Simulation summary

According to r²SCAN+rVV10, tetragonal V3B2(100)/tetragonal InGaSb2(100) [zincblende (110)] has a shortest distance across of 2.07 Å and an interface dipole of -0.78 eV. At the r²SCAN+rVV10 level, α-W(110)/tetragonal BaO2(001) shows a shortest distance across of 2.00 Å and an interface dipole of 0.24 eV. At the r²SCAN+rVV10 level, α-Al(111)/tetragonal Zr3GeO8(101) shows a shortest distance across of 1.84 Å and an interface dipole of 1.61 eV. At the r²SCAN+rVV10 level, orthorhombic Ca2Sn(100)/SiO2(001) [I-42d] shows a shortest distance across of 2.23 Å. At the r²SCAN+rVV10 level, I41md TaAs(001) on P41212 SiO2(001) shows a shortest distance across of 2.14 Å and an interface dipole of -1.79 eV. At the r²SCAN+rVV10 level, CsCl-type SmRh(110)/rhombohedral RbDyO2(10-14) shows a shortest distance across of 2.34 Å and an interface dipole of 2.72 eV. According to r²SCAN+rVV10, cubic ScAl3(100)/tetragonal HgCdTe2(001) [zincblende (100)] has a shortest distance across of 2.70 Å and an interface dipole of -0.46 eV. According to r²SCAN+rVV10, WC-type MoP(10-11)/monoclinic As2Se3(010) has a shortest distance across of 2.45 Å and an interface dipole of -0.70 eV. According to r²SCAN+rVV10, cubic LaPd3(100)/orthorhombic PbZrO3(001) has a shortest distance across of 2.53 Å and an interface dipole of 0.69 eV. According to r²SCAN+rVV10, fluorite-type NiSi2(111)/cubic ScN(100) has a shortest distance across of 1.84 Å and an interface dipole of 1.44 eV. According to r²SCAN+rVV10, fcc Rh(111)/orthorhombic BaZnOS(010) has a shortest distance across of 2.29 Å and an interface dipole of 1.40 eV. According to r²SCAN+rVV10, hexagonal Tc(10-11)/perovskite GdScO3(110) has a shortest distance across of 2.07 Å and an interface dipole of 2.70 eV. According to r²SCAN+rVV10, P4/mmm TiAlN2(001) [rock salt (100)] on Pnnm InS(100) has a shortest distance across of 2.36 Å and an interface dipole of -4.25 eV. At the r²SCAN+rVV10 level, orthorhombic YGe3(010)/cubic AlSb(100) shows a shortest distance across of 2.62 Å and an interface dipole of -1.74 eV. At the r²SCAN+rVV10 level, I4/mcm Co2B(101) on Pmc21 AlGaN2(010) [wurtzite (10-10)] shows a shortest distance across of 1.54 Å and an interface dipole of 0.32 eV. According to r²SCAN+rVV10, B2 PrMg(110)/rhombohedral LaAlO3(10-14) has a shortest distance across of 2.09 Å and an interface dipole of 0.35 eV. According to r²SCAN+rVV10, cubic LaMg2(110)/C-type Dy2O3(110) has a shortest distance across of 2.01 Å and an interface dipole of 1.81 eV. According to r²SCAN+rVV10, L12 ScRh3(110)/orthorhombic Sn2S3(101) has a shortest distance across of 2.22 Å and an interface dipole of 0.03 eV. At the r²SCAN+rVV10 level, P63/mmc Cr2AlC(0001) on Fm-3m KF(100) shows a shortest distance across of 1.76 Å and an interface dipole of 1.98 eV. According to r²SCAN+rVV10, I41md TaAs(101) on Cm B4C(010) has a shortest distance across of 1.95 Å and an interface dipole of 0.29 eV. At the r²SCAN+rVV10 level, P6/mmm NbAu2(10-10) on Pm-3m SrMnO3(111) shows a shortest distance across of 1.95 Å and an interface dipole of 0.21 eV. According to r²SCAN+rVV10, Fm-3m Pd(100) on I23 Bi12GeO20(100) has a shortest distance across of 2.05 Å. According to r²SCAN+rVV10, hexagonal Zr(0001)/cubic Ca3BiN(110) has a shortest distance across of 2.09 Å and an interface dipole of 3.10 eV. At the r²SCAN+rVV10 level, tetragonal Hf3Si2(100)/monoclinic SrNb2O6(101) shows a shortest distance across of 2.01 Å and an interface dipole of -0.86 eV.